Formula	Space group	Case	Method	Remark	Result
platinum nickel telluride Pt3NiTe4	R3m	ε = -3.6% along [11-20], all other strain components zero	rev-vdW-DF2	-	average nearest-neighbor distance 2.567 Å; d_min(Ni–first shell) 2.480 Å; distance from nickel to the furthest atom in its first coordination sphere 2.592 Å
cobalt nickel silicide CoNi3Si8	R-3m	under +3.38% shear between [1-100] and [11-20]	DFT (PBE)	-	average nearest-neighbor distance 2.312 Å; d_min(Si–first shell) 2.286 Å
hafnium vanadium nitride HfVN2	P-6m2	cell parameters taken from HfTaN2	DFT (PBE)	-	average nearest-neighbor distance 2.216 Å; average distance from the V site to its 6 nearest neighbors 2.188 Å
Sc4AlBN6	P3m1	cell parameters taken from Ga4AlBN6	r2SCAN meta-GGA	-	average nearest-neighbor distance 1.805 Å; average distance from the Sc site to its 4 nearest neighbors 1.948 Å
CoCl2	-	sheet, +2.4% biaxial strain in its plane	DFT (PBE)	-	average nearest-neighbor distance 2.463 Å; thickness between the outermost atoms 2.575 Å; d_min(Cl–first shell) 2.463 Å; distance from chlorine to the furthest atom in its first coordination sphere 2.463 Å
LuYO3	P3m1	on the lattice of LaYO3	DFT-LDA	-	average nearest-neighbor distance 2.286 Å; average distance from the Lu site to its 7 nearest neighbors 2.410 Å
vanadium tin sulfide VSn3S8	P2/m	ε = +1.5% along [100], all other strain components zero	PBE+D3(BJ)	-	average nearest-neighbor distance 2.495 Å; d_min(S–first shell) 2.376 Å; distance from sulfur to the furthest atom in its first coordination sphere 2.619 Å
Ni6SbTe2	I4mm	+2.25% shear strain between [001] and [100]	DFT (PBEsol)	-	average nearest-neighbor distance 2.511 Å; d_min(Te–first shell) 2.456 Å; distance from tellurium to the furthest atom in its first coordination sphere 2.669 Å
Zn2HgS2Te	P3m1	on the lattice of Cd2HgS2Te	DFT (PBEsol)	-	average nearest-neighbor distance 2.541 Å; average distance from the Zn site to its 4 nearest neighbors 2.567 Å
gallium niobium oxide GaNbO4	Pmc2_1	under +0.75% shear between [100] and [010]	DFT (PBEsol)	-	average nearest-neighbor distance 1.832 Å; d_min(O–first shell) 1.764 Å; distance from oxygen to the furthest atom in its first coordination sphere 2.046 Å
BaSrTi2O6	R3m	-	DFT-LDA	doubtful	average nearest-neighbor distance 2.058 Å
FeI2	-	sheet, -1% uniaxial strain along a shortest lattice vector	DFT (PBEsol)	-	average nearest-neighbor distance 2.759 Å; thickness between the outermost atoms 3.221 Å; d_min(Fe–first shell) 2.759 Å; distance from iron to the furthest atom in its first coordination sphere 2.770 Å; in-plane transverse strain 0.216 %
tin silicide SnSi5	P-3m1	cell parameters taken from GeSi5	DFT (PBEsol)	-	average nearest-neighbor distance 2.330 Å; average distance from the Sn site to its 4 nearest neighbors 2.473 Å
half-Heusler LuNiSb	-	(111) plane strained biaxially by +3.6%, remaining dimensions unchanged	DFT (PBEsol)	-	average nearest-neighbor distance 2.683 Å; d_min(Ni–first shell) 2.674 Å; distance from nickel to the furthest atom in its first coordination sphere 2.765 Å
Zr2CoCu	Pm	+1.5% uniaxial strain along [001], other dimensions held	DFT (PBEsol)	-	average nearest-neighbor distance 2.631 Å; d_min(Co–first shell) 2.589 Å; distance from cobalt to the furthest atom in its first coordination sphere 2.777 Å
Ti3Ir	Pm-3n	on the lattice of Ti3Hg	r2SCAN meta-GGA	-	average nearest-neighbor distance 2.664 Å; average distance from the Ir site to its 12 nearest neighbors 2.893 Å